DFT results

Within r2SCAN+rVV10, a surface O atom (bonded to 3 Hf, and to Hf of the adsorbate; 1.3 Å below the adsorbate-free surface's top heavy atom) beside reacted HfI4 (split into HfI3 (on Hf and O) and I (on Hf)) on hydroxylated m-HfO2(-111) with terminal and bridging OH coverages of 2.3 and 2.3 nm⁻² (at a coverage of 0.76/nm²) (remark: other products may be lower) is found to have a d_min(O–Hf) of 2.21 angstrom, a max. O-Hf bond distance of 2.41 angstrom and a r(O_surf–Hf_ads) of 2.09 angstrom. the gas-phase abstraction Ni(tmeda)Cl2 + H → Ni(CH3N(CH2)CH2CH2N(CH3)CH3)Cl2 + H2 (tmeda: tetramethylethylenediamine) was studied in PBE0-D3(BJ)//ωB97X-D3(BJ) (remark: the same calculation in ωB97M-V missed its lab check on transition metals' reaction enthalpies; spin-contaminated), where its enthalpy of reaction at 298 K equals -83.8 kJ/mol. Within optB86b-vdW on r2SCAN geometries, Ru impurity in Nb2N in #162 (chemical potentials bounded by the elemental phases or spontaneous vacancy formation, competing compounds not considered) (remark: the same calculation in r2SCAN missed its lab check; this route is in doubt) is found to have an activation energy for Nb-vacancy-mediated diffusion at equilibrium under Nb-rich conditions, referenced to the most stable site of 5.57 eV and an equilibrium activation energy Q for diffusion via Nb vacancies in the N-rich limit, measured from its lowest-energy site of 3.99 eV. Within r²SCAN, H interstitial in 1:3:6 (In:Ga:Zn) amorphous In-Ga-Zn oxide (charge +1, hydroxyl O bonded to Zn at 1.87 and 1.94 Å, next O at 1.59 Å from H) (remark: a learned potential made the glass; this method's wavenumbers just missed their lab check) is found to have a harmonic ν(O-H) of 3076 1/cm, a d(O–H) of 0.994 angstrom and a H Bader charge of 0.62 e. Within transition-state theory on r2SCAN on r2SCAN+rVV10 geometries, one He atom in TiO2 in non-crystalline form (remark: not checked against measurements; a learned potential made the glass; uncertain by an order of magnitude or more; a real film may be far more permeable; in some cells what the saddle joins is unconfirmed, or the barrier is only a lower bound for its path) is found to have a lg P at 25 °C (permeability P in mol/(m·s·Pa), dilute permeant, median over 5 cells) of -36.7, a lg P at 200 °C (permeability P in mol/(m·s·Pa), dilute permeant, median over 5 cells) of -28.0 and a lg P at 400 °C (permeability P in mol/(m·s·Pa), dilute permeant, median over 5 cells) of -23.6. one Nb atom on free-standing monolayer 1T-PtS2 with one S vacancy in the upper face (at its deepest site) was studied in r2SCAN+rVV10 (remark: a lower state that displaces an atom of the sheet isn't counted), where its signed height from the midplane of the layer, positive above equals 0.17 angstrom, its net Bader charge of Nb equals 1.83 e, its Hirshfeld atomic spin moment, Nb equals 0.16 μB, its total magnetisation equals 1 μB, its shortest Nb–Pt interatomic distance equals 2.38 angstrom and its shortest Nb–S interatomic distance equals 2.44 angstrom. A Si dangling bond (backed by three Si, a centre of the Pb family) near the interface of SiO2 with incorporated nitrogen on Si(110) (0.8 Å from interface 1 on the Si side) was studied in TASK (remark: one site in one model; shallow levels aren't counted), where its energetically favored charge state with EF at the VBM of silicon equals 0.00 e and its q(EF = EC), Si equals -1 e. Within r2SCAN+rVV10//rev-vdW-DF2, the decomposition of surface-bound CH3C(CH2)OH to surface-bound CH3C(CH)OH and hydrogen adatom on Ir(111) (remark: not checked against measurements) is found to have an energy of reaction with all species adsorbed separately of -0.18 eV. Within HSE06 on r2SCAN geometries, Si3Ge (P-4m2) with Te on 4.17% of the Si sites (1.5×10²¹ cm⁻³) (ordered alloy, periodic array of neutral dopants, site beside 2 Si and 2 Ge, at the undoped r2SCAN lattice, site symmetry mm2, no spin-orbit coupling) (remark: this method missed its lab check; another form is close in energy, and other methods may prefer it) is found to have an optical effective mass of the undoped host in the rigid-band approximation at the same electron concentration of 0.434 m_0 and a bare plasma frequency ωp of the pristine host under rigid-band n-type doping to the same carrier density of 3.10 eV. Within ωB97M-V//ωB97X-D3(BJ), gaseous AlH2(CO) (name: carbonyldihydridoaluminium) (remark: not checked against measurements) is found to have an adiabatic electron affinity (EA_a) of 0.93 eV. Within rev-vdW-DF2//r2SCAN+rVV10, the reaction Hf(NEtMe)4 → Hf(NEtMe)3* + NEtMe* (Hf(NEtMe)4 = tetrakis(ethylmethylamido)hafnium) at a full inhibitor layer of butanethiol (bound by BuSH → C4H9S* + ½ H2; 5.7 per nm²) on pristine Ru(0001) (simulation cell cross-section 1.57 nm²) (remark: not checked against measurements; a surface atom is drawn up, over an unknown barrier; the top may be a constrained point on the way into the layer) is found to have a TS energy relative to separated reactants of 7.22 eV and an ETS(inhibited) − ETS(uninhibited), each at its best site of 9.53 eV. The reaction Co(py)* + pyridine(g) → Co(py)2* (py = pyridine) at the added Co atom (originally bonded to 4 Cl) on CoCl2(10-14) with one added CoCl2 unit (1.49 nm² cell) was studied in RPBE//r2SCAN+rVV10 (remark: not checked against measurements; its electronic state is in doubt), where its ligand uptake energy (negative = exothermic) equals -0.23 eV. Within r²SCAN, a Ga atom (bonded to 4 O; 2.48 Å from the defect) at interstitial H (charge +1; as a hydroxyl; nearest metals Ga at 2.5 Å, Zn at 2.6 Å, Ga at 2.8 Å, Ga at 3.4 Å and Zn at 3.5 Å) in amorphous gallium zinc oxide with an atomic Ga:Zn ratio of 5:1 (remark: not checked against measurements; a learned potential made the glass; includes a lasting rearrangement of the glass; without the cell's charged background, about 0.2 eV higher per unit of positive charge; with the core hole its sign may differ) is found to have a Ga 1s XPS binding energy shift (initial-state approximation) referenced to the mean of all Ga sites in the defect-free film of 0.38 eV and a defect-induced initial-state shift in the Ga 1s binding energy of the same atom of 0.30 eV. Ni4LuP2 in #136 (r2SCAN-relaxed structure) was studied in HSE06 + Boltzmann transport with a constant mean free path (remark: not checked against measurements), where its orbital MR (B ⊥ I, Bλ = 100 T nm, three-axis average) equals 2.7 %, its orbital MR (B ⊥ I, Bλ = 1000 T nm, three-axis average) equals 53 %, its orbital Δρ/ρ (B ∥ I, three-axis average, Bℓ = 100 T nm) equals 1.2 % and its orbital Δρ/ρ (B ∥ I, three-axis average, Bℓ = 1000 T nm) equals 18 %. the gas-phase DEA channel Mo(OAc)2 + e⁻ → Mo(OAc) + OAc⁻ was studied in r2SCAN-D4//ωB97X-D3(BJ) (remark: not checked against measurements), where its 0 K thermochemical threshold energy equals 2.23 eV. CH3NCCH2 adsorbed on Si-terminated CoSi2(111) was studied in RPBE//rev-vdW-DF2 (remark: the same calculation in rev-vdW-DF2 missed its lab check on binding energies), where its harmonic free energy of adsorption at 10 Pa and 200 °C equals 0.09 eV, its harmonic free energy of adsorption at 10 Pa and 300 °C equals 0.38 eV and its harmonic free energy of adsorption at 10 Pa and 400 °C equals 0.67 eV. the reaction SiBrCH3* → CH3* + SiBr* on Si-terminated hexagonal MoSi2(10-11) was studied in harmonic transition-state theory on r2SCAN+rVV10//rev-vdW-DF2 (remark: the same calculation in rev-vdW-DF2 missed its lab check on barriers), where its log₁₀ of the forward rate constant kf (s⁻¹) at 200 °C equals 0.2, its log₁₀ of the forward rate constant kf (s⁻¹) at 300 °C equals 2.4, its log₁₀ of the forward rate constant kf (s⁻¹) at 400 °C equals 3.9 and its log10(k_rev/s⁻¹) at 300 °C, per site at unit coverages equals -0.1. Within r2SCAN+rVV10, SiF4/α-Al2O3(0001) (clean surface) (molecular adsorption, coverage 0.73 nm⁻²) (remark: partly dissociated, with a bond stretched by over 18%; a bond of the surface opens) is found to have a shortest bond length between an F atom of the adsorbate and an Al atom of the surface of 1.76 angstrom, a shortest bond length between an Si atom of the adsorbate and an O atom of the surface of 1.66 angstrom and a largest adsorption-induced change in Si-F bond length of 0.330 angstrom. Within r2SCAN+rVV10, polar orthorhombic (Pca21) HfO2 with Ca on 3.12% of the cation sites and compensating vacancies on 1.56% of the O sites (Hf31CaO63 SQS (one configuration), (111) film, in-plane strain 0% biaxial, single domain, long axis labelled 1, polarization axis labelled 3 with its sense taken from the fluorite parent) (remark: not checked against measurements) is found to have an elastic constant C11 of 394 GPa, an elastic constant C22 of 400 GPa, an elastic constant C33 of 397 GPa, an elastic constant C23 of 131 GPa, an elastic constant C13 of 120 GPa and an elastic constant C12 of 153 GPa. Within GGA-PBEsol, indium substituting for scandium in L12 ScAl3 in #221 (remark: not checked against measurements) is found to have an elastic dipole P, with Pij = P δij (positive for expansion of the host) of 5.5 eV. One NH3 molecule in low-density a-SiO2 was studied in r2SCAN on r2SCAN+rVV10 geometries (remark: not checked against measurements; the glass is a bond-switching model; in some cells the top is approximate, as no saddle converged, or what the saddle joins is unconfirmed, or a lower path may be missing, or one of the path's saddles is unconfirmed, so the barrier may be too low), where its 5-cell median of the bottleneck energy on the easiest permeation path through the glass, relative to the permeant in vacuum equals 0.01 eV and its median percolation barrier for diffusion through 5 glass cells, each measured from its deepest site equals 0.66 eV. Within GGA-PBEsol, vacancies created by randomly removing C atoms in TiC in #225 (12.0 defects per 100 lattice sites, i.e. 24% of the C sublattice) is found to have an electronic density of states at the Fermi energy, N(EF) of 0.39 states/(eV atom). Within r2SCAN-D4/SMD//B3LYP-D4, the cleavage of the Si–Si bond in the Si cluster model Si(SiH3)2(OH)-SiH3 by HF in water (1 further explicit water, etchant at 1 mol/L, associative path) (remark: this method missed its lab check; no saddle was found, so a constrained structure stands in for it) is found to have a Gibbs free energy of TS2 (Si–Si cleavage and H transfer) relative to the separated reactants at 25 °C of 140.6 kJ/mol. Within B2GP-PLYP-D3(BJ)//ωB97X-D3(BJ), gaseous ZrI⁺ (triplet, cation of: zirconium monoiodide) (remark: the singlet is spin-contaminated, so the true gap is probably about twice this) is found to have a relative electronic energy of the singlet (triplet = 0) of 0.20 eV.